Calculations on tetragonal PdUAs2 [P4/nmm, tetragonal] with DFT (r2SCAN) yield a theoretical bandgap energy of 0.00 eV.

Calculations on AgCuFe2O4 [P-6m2] with r2SCAN+U and HSE06 yield a total (electronic + ionic) dielectric constant of 13.5.

Calculations on monoclinic strontium orthogermanate [P21/c, monoclinic] (at a temperature of 600 K) with DFT (r2SCAN) yield a lattice thermal conductivity κ_L of 1.3 W/(m K), an isotope-pure lattice thermal conductivity (LTC) of 1.3 W/(m K), a κ_L at 100 nm grain size of 1.2 W/(m K), a lattice contribution to the thermal diffusivity of 0.50 mm²/s, an isochoric heat capacity Cv of 2.60 MJ/(m³ K) and a heat-capacity-weighted mean anharmonic linewidth relative to frequency (%) of 7.6.

With r2SCAN+rVV10, we obtain for rock-salt manganese telluride (at a temperature of 300 K) a 100 × F_cubic/F_harmonic at classical thermal displacements of 28, a four-phonon percentage of the total scattering rate of heat-carrying phonons of 17 and a percent of lattice heat conduction due to interband phonon tunneling of 4.